Calculated properties

We ran DFT-LDA on antipolar orthorhombic (Pbca) ZrO2 with La on 6.25% of the cation sites, Ti on 3.12% of the cation sites and compensating vacancies on 1.56% of the O sites (stress-free, one quasi-random Zr29La2TiO63 cell) (remark: not checked against measurements) and found that its shortest edge of the pseudocubic cell is 5.009 Å, its middle edge of the pseudocubic cell is 5.065 Å and its longest edge of the pseudocubic cell is 5.222 Å.
We ran r²SCAN ΔSCF on r²SCAN+rVV10 geometries on a surface Si atom (bonded to 3 Co and 3 Si, and to O of the adsorbate; 0.1 Å below the adsorbate-free surface's top heavy atom) beside intact adsorbed SiMe3(OH) on CoSi₂(111) without adsorbates, its outer trilayer consisting of one Co plane between two Si planes (adsorbed at an areal density of 0.91/nm²) (remark: its lab check passed, but had no case like this) and found that its core-level Si 2p3/2 binding energy (from the Fermi level, calibrated to one measured line) is 99.70 eV, its core-level Si 2p3/2 binding-energy shift (relative to the substrate's own line) is 0.31 eV, its initial-state part of the Si 2p3/2 shift (relative to the substrate's own line) is 0.36 eV and its final-state (screening) part of the Si 2p3/2 shift (relative to the substrate's own line) is -0.05 eV.
When an O atom (bonded to 2 In and 1 Zn; 2.79 Å from the defect) at interstitial H (charge -1; as H on metal; nearest metals Zn at 1.6 Å, Zn at 1.7 Å, Zn at 2.9 Å, Zn at 3.1 Å and In at 3.3 Å) in reduced-density amorphous InGaZnO₄ (ρ = 5.53 g cm⁻³) is calculated with HSE06 on r²SCAN geometries (remark: such values missed their lab check; a learned potential made the glass; usually not the lowest form at this charge), the quadrupole coupling C_Q of ¹⁷O is 5.52 MHz.
When the etch step (*Si)2(*SiH)SiBr + HCl(g) → (*Si)2SiBrCl + *SiH2 (HCl breaking the Si-Si dimer bond) on hydrogen-passivated Si(100)-2×1 surface with one hydrogen atom on each dimer atom (1.18 nm² surface cell) is calculated with r²SCAN+rVV10, the change in the cell's outward dipole (after the step, with any gaseous product gone, from the surface before the step) is 0.01 e Å.
When a W atom (in Cl4W; bonded to 4 Cl, and to 3 Ru of the surface) of the adsorbed product of the step WCl5 → WCl4* + Cl* on bare Ru(0001) slab (adsorbed at an areal density of 0.99/nm²) is calculated with r²SCAN ΔSCF on r²SCAN+rVV10 geometries (remark: its lab check passed, but had no case like this; its calibration, in a metal, may not carry over; the product may have lower forms; less sure for a transition metal in a compound), the core-level W 4f7/2 binding energy (from the Fermi level, calibrated to one measured line) is 32.15 eV.
We ran r²SCAN+rVV10//rev-vdW-DF2 on the (010) surface of ZrSi2 in Cmcm (outer planes as cut: Zr/Si/Si/Zr at depths of 0.0/0.8/2.3/3.1 Å, axes: 3.7 × 14.8 × 3.7 Å) (remark: not checked against measurements) and found that its work function is 3.39 eV. When ZrSi2 (Cmcm) is measured, the work function is 3.8 eV (298 K).
When one H2 molecule in a-SiCN:H with 39 at.% H (modeled as Si₃₆N₂₂C₂₈H₅₄) (transition state with a closest contact of 1.84 Å between two H atoms, at the bottleneck of one cell, centered 1.96 Å from the nearest atom of the glass before insertion) is calculated with r²SCAN+rVV10 (remark: the glass is a bond-switching model), the harmonic wavenumber of the guest with the glass held still (highest mode) is 4380 cm-1, the harmonic wavenumber of the guest with the glass held still (2nd highest mode) is 490 cm-1, the harmonic wavenumber of the guest with the glass held still (3rd highest mode) is 370 cm-1, the harmonic wavenumber of the guest with the glass held still (4th highest mode) is 290 cm-1 and the harmonic wavenumber of the guest with the glass held still (5th highest mode) is 190 cm-1.
When 2H-MoS₂ (P63/mmc) substitutionally doped with tantalum to 7.7×10²⁰ cm⁻³ (4.17% of the molybdenum sites) (layered bulk, ordered array of neutral dopants, undoped r2SCAN+rVV10 cell) is calculated with r²SCAN on r²SCAN+rVV10 geometries (remark: the same calculation in HSE06 missed its lab check), the change from spin-orbit coupling in the optical effective mass (undoped host with as many holes in rigid bands) is 0.0 %.
We ran HSE06 on r²SCAN geometries on an In atom (bonded to 5 O; to 6 O without the defect; 3.61 Å from the defect) at an O vacancy (charge +2; the missing O was bonded to 2 In and 2 Zn; nearest metals Zn at 1.8 Å, In at 2.3 Å, Zn at 2.9 Å, In at 2.9 Å and Zn at 3.2 Å) in amorphous In-Ga-Zn oxide (In:Ga:Zn = 2:1:2) (remark: such values missed their lab check, which had only other elements; a learned potential made the glass) and found that its quadrupole coupling C_Q of ¹¹⁵In is -249 MHz.
When the aqueous oxidation of the Si-H bond of Si(OSiH3)(SiH3)(OH)-H (a cluster model of silicon with oxygen) by HO2⁻ (3 further explicit waters, etchant at 1 mol/L, multistep oxidation) is calculated with DLPNO-CCSD(T)/CBS//B3LYP-D4 plus ωB97M-V/SMD solvation (remark: this method missed its lab check), the Gibbs energy barrier at 25 °C (largest rise from the reactants or any minimum reached first) is 43.3 kJ/mol and the log10 of the Eyring rate per bond in s⁻¹ (25 °C, 1 mol/L of etchant) is 5.2.
We ran DFT (r2SCAN) on the Σ75 (7-51)[11-2] symmetric tilt grain boundary in CsCl-type RhAl and found that its shortest Al-Al distance is 2.51 Å, its shortest Al-Rh distance is 2.35 Å and its shortest Rh-Rh distance is 2.72 Å.
We ran DFT (r2SCAN) on interstitial N next to interstitial N in 4H-SiC in P63mc (4H polytype, charge 0, C1 symmetry, local vibrational mode: the 4th highest of 5 found about its light atoms) (remark: may lie within the host's longitudinal optical band) and found that its harmonic wavenumber is 970 cm-1 and its harmonic wavenumber (¹⁵N in place of ¹⁴N at both of the defect's N) is 966 cm-1.
When a Zn atom (bonded to 4 O; 3.65 Å from the defect) at an O vacancy holding one H (charge +1; as H on metal; the missing O was bonded to 1 In and 2 Zn; nearest metals Zn at 1.9 Å, In at 2.1 Å, Zn at 2.4 Å, Zn at 3.0 Å and Zn at 3.0 Å) in amorphous In-Ga-Zn-O (In:Ga:Zn = 1:3:6) is calculated with DFT (r2SCAN) (remark: not checked against measurements; a learned potential made the glass; without the cell's charged background, about 0.2 eV higher per unit of positive charge; with the core hole its sign may differ), the initial-state Zn 1s binding-energy shift (relative to its element's mean in the defect-free film) is 0.22 eV and the initial-state Zn 1s binding-energy shift (relative to the same atom without the defect) is 0.10 eV.
We ran scalar-relativistic MP2 on the chlorine–technetium neutral-atom pair in isolation (lowest-energy electronic solution found, vs. two non-interacting atoms) (remark: not checked against measurements) and found that its interaction energy (0.3 Å apart) is 5220.6 eV, its interaction energy (0.35 Å apart) is 3640.9 eV, its interaction energy (0.4 Å apart) is 2549.6 eV, its interaction energy (0.45 Å apart) is 1816.5 eV, its interaction energy (0.5 Å apart) is 1333.7 eV and its interaction energy (0.6 Å apart) is 769.0 eV.
When dissociation of adsorbed CH₃Br into CH₃* and Br* on Si-terminated C54 TiSi₂(111) is calculated with rev-vdW-DF2, the C-Br distance in the transition state (breaking bond) is 2.59 Å, the magnitude of the transition state's imaginary frequency (rigid slab) is 291 cm-1, the net Bader charge on the adsorbate in the transition state is -0.43 e and the zero-point correction to the forward barrier is -0.08 eV.
We ran RPBE//rev-vdW-DF2 on dissociation of adsorbed cyclo[CH₂CH₂CH₂CH₂CH₂CH₂CH₂CH] into cyclo[CH₂CH₂CH₂CH₂CH₂CH₂CHCH]* and H* on Cu(111) (remark: not checked against measurements) and found that its reaction energy (each species adsorbed separately) is -0.30 eV.
We ran HISS on La on Hf's site next to interstitial H in monoclinic HfO2 in P21/c (net spin 0 μB at charge 0 and 1 μB at charge -1) (remark: one charge is never the lowest (negative U); the host also self-traps holes; such values missed their lab check) and found that its emission width at 0 K (hole capture at charge -1) is 0.55 eV.
When polar orthorhombic (Pca21) Hf0.5Zr0.5O2 with Zn on 3.12% of the cation sites and compensating vacancies on 1.56% of the O sites (stress-free, one quasi-random Zr16Hf15ZnO63 cell, uniform polarization reversal through the tetragonal structure) is calculated with r²SCAN+rVV10, the mean travel of the anions relative to the cations is 0.535 Å and the effective charge of an anion over its travel is -1.96 e.
We ran LAK on r²SCAN geometries on an O atom (bonded to 3 Zn; to 4 Zn without the defect; 2.72 Å from the defect) at an O vacancy holding two H (charge +2; as one H on metal and a hydroxyl; the missing O was bonded to 2 Ga and 1 Zn; nearest metals Ga at 1.4 Å, Zn at 1.9 Å, Ga at 2.3 Å, Zn at 3.6 Å and Zn at 3.6 Å) in amorphous Ga-Zn oxide (Ga:Zn = 1:5) (remark: such values missed their lab check; a learned potential made the glass; includes a lasting rearrangement of the glass) and found that its quadrupole coupling C_Q of ¹⁷O is 4.59 MHz.
When a Pca2_1 ZrO₂ (111) slab in vacuum (5 cation layers) (polar c axis, OH⁻ groups added to the positive face and H⁺ ions to the negative face, 1 of each per 46 Å² surface cell) is calculated with r²SCAN+rVV10 (remark: not checked against measurements; sensitive to the arrangement of H), the vacuum level at the polarization's positive face minus that at its negative face is 0.38 eV and the change in ionisation energy from the bare film (from the bulk band edge, mean of both faces) is -0.78 eV.
When an N atom (bonded to 2 C and Si, and to Ir of the surface; one of 2 alike) of intact adsorbed SiMe2(NMe2)2 on bare Ir(111) slab (adsorbed at an areal density of 0.98/nm²) is calculated with RPBE ΔSCF on r²SCAN+rVV10 geometries (remark: not checked against measurements), the core-level N 1s binding-energy shift (relative to N bonded to 2 C and Si in gaseous SiMe2(NMe2)2, after adding the adsorbate-free surface's work function) is 1.36 eV.
When breakdown of CHCHCC already adsorbed on Al/Ir-terminated IrAl(110) into C₂H₂* and C2* is calculated with harmonic transition-state theory on optB88-vdW//rev-vdW-DF2 (remark: the same calculation in rev-vdW-DF2 missed its lab check on barriers), the log10 of the forward rate constant in s⁻¹ (200 °C) is -1.5, the log10 of the forward rate constant in s⁻¹ (300 °C) is 1.0, the log10 of the forward rate constant in s⁻¹ (400 °C) is 2.8 and the log10 of the backward rate constant in s⁻¹ (300 °C, per site at unit coverages) is -0.4.
We ran transition-state theory on r²SCAN+rVV10 on the reaction [C4H9S]* + MoCp2H2 → H* + [C4H9S]MoH(C5H5)2 (MoCp2H2 = bis(cyclopentadienyl)dihydridomolybdenum) at a full inhibitor layer of butanethiol (bound by BuSH → C4H9S* + ½ H2; 5.6 per nm²) on bare TiN(100) (1.78 nm² cell, gas at 10 Pa) (remark: not checked against measurements; from a constrained structure, not a true saddle; the final products' energy is unknown; the reference layer relaxed to a lower form; with estimated vibrations) and found that its log10 of the net rate per site in s⁻¹, ignoring competing reactions (150 °C) is -50.1, its log10 of the net rate per site in s⁻¹, ignoring competing reactions (250 °C) is -40.7 and its log10 of the net rate per site in s⁻¹, ignoring competing reactions (350 °C) is -34.3.
When dissociation of adsorbed CH₂NH into CHNH* and H* on Si-terminated NiSi₂(111) is calculated with rev-vdW-DF2, the C-H distance in the transition state (breaking bond) is 1.74 Å, the magnitude of the transition state's imaginary frequency (rigid slab) is 747 cm-1, the net Bader charge on the adsorbate in the transition state is -1.45 e and the zero-point correction to the forward barrier is -0.14 eV.